Calculated properties

ScSe5 (space group Cmcm)
functional: r2SCAN+rVV10
formation energy: -0.70 eV atom⁻¹

Ba$_{3}$Si$_{2}$P$_{4}$ (space group C2/c), at 600 K
functional: r2SCAN+rVV10
size of cubic forces relative to harmonic forces in per cent for classical thermal motion: 28
4ph percentage of the scattering rate of heat-carrying modes: 20
coherences' conductivity κ$_{C}$ as a percentage of total lattice thermal conductivity: 26

Zr$_{3}$Pd$_{3}$Sb$_{4}$ (space group I-43d), at 300 K
functional: r2SCAN
lattice heat conductivity: 2.1 W/m-K
lattice contribution to thermal conductivity in the isotopically pure limit: 2.1 W/m-K
lattice contribution to the thermal conductivity with 100 nm grains: 1.5 W/m-K
thermal diffusivity α (lattice only): 1.1 mm²/s
isochoric heat capacity per unit volume: 1.91 MJ/(m³ K)
mode-heat-capacity-weighted average anharmonic linewidth as a percentage of frequency: 1.1

Ca$_{3}$VN$_{3}$ (space group Cmcm), holes
functional: r2SCAN with spin–orbit coupling
remark: The undoped crystal's own electrons and holes change the coefficient by 10 μV/K or more up to 10¹⁹ per cm³ at 900 K, and the second set's often at heavier doping and lower temperature too. Those values hang on the gap, and on giving electrons and holes the same relaxation time. r2SCAN usually makes a gap too narrow. HSE06 gives these bands a gap of 1.89 eV
S at carrier concentration 1e+18 cm⁻³ and T = 900 K: 305 uV/K
S at carrier concentration 1e+19 cm⁻³ and T = 900 K: 575 uV/K
S at carrier concentration 1e+20 cm⁻³ and T = 900 K: 393 uV/K
S at carrier concentration 1e+21 cm⁻³ and T = 900 K: 189 uV/K

SbF$_{5}$ (space group C2/c), CB electrons
functional: HSE06 with spin–orbit coupling
S at carrier concentration 1e+18 cm⁻³ and T = 300 K: -468 uV/K
S at carrier concentration 1e+19 cm⁻³ and T = 300 K: -274 uV/K
S at carrier concentration 1e+20 cm⁻³ and T = 300 K: -106 uV/K
S at carrier concentration 1e+21 cm⁻³ and T = 300 K: -28 uV/K

PtGe$_{2}$ (space group Pnnm), at 300 K
functional: r2SCAN
median heat-carrier speed in the most thermally conductive direction: 2.0 km s⁻¹
median lifetime of heat-carrying phonons along the direction of highest thermal conductivity: 28 ps

Zr$_{2}$Ru$_{3}$Sb$_{2}$ (space group R3m), at 600 K
functional: r2SCAN
phonon thermal conductivity in the a direction inside one 100 nm grain: 4.6 W/m-K
b-axis lattice thermal conductivity of a single 100 nm grain: 4.6 W/m-K
lattice thermal conductivity along the c axis within a single 100 nm grain: 3.9 W/m-K

Mn2YO5 (space group Pbam)
functional: r2SCAN+U
mean CLTE (1300 K): 9.1 10⁻⁶/K